First-principles data

TiSi2 (space group Cmcm), interstitial Pd by PBEsol on r²SCAN geometries (remark: not checked against measurements) -> dissolution energy of Pd, referenced to bulk Pd 1.66 eV
carbon (C) (space group Fd-3m), Re<sub>C</sub>, charge +1, spin 1, about Td symmetry, nucleus: C with 4 C at 1.51 to 1.56 Å, 2.59 Å from the atom with the most spin, mean of 12 alike by PBEsol on HSE06 geometries -> isotropic HFCC for ¹³C 20.6 MHz, ¹³C anisotropic hyperfine parameter b (A∥ = a + 2b) 2.11 MHz, site spin magnetisation (Voronoi-cell integration) 0.030 electrons
amorphous SiO<sub>2</sub> with a surface OH density of 4.1 nm⁻², band of the O-H stretch of hydrogen-bonded OH bonded to Si (the lower in wavenumber of 2 such; one mode per cell) at the reacting site after the step O-H* + O-Ru(C5H5)* → (O)2Ru* + CpH (earlier: RuCp2 binds at O-H and loses Cp as CpH), 1.5 nm² surface cell by r²SCAN+rVV10 (remark: not checked against measurements; one small patch, and a learned potential made the glass; the product may have lower forms) -> out-of-plane IR intensity per cell 0.8 km/mol
antiferroelectric orthorhombic (Pbca) ZrO<sub>2</sub> doped with nitrogen at 3.12% of the anion sites and compensated by vacancies at 1.56% of the oxygen sites, epitaxially constrained to the polar phase's 0% biaxially strained (111) plane, in its own most stable orientation, Zr<sub>32</sub>O<sub>61</sub>N<sub>2</sub> cell by r²SCAN (remark: not checked against measurements) -> shortest lattice parameter of the pseudocubic cell 5.055 Å, intermediate pseudocubic lattice parameter 5.126 Å, max(a<sub>pc</sub>, b<sub>pc</sub>, c<sub>pc</sub>) 5.270 Å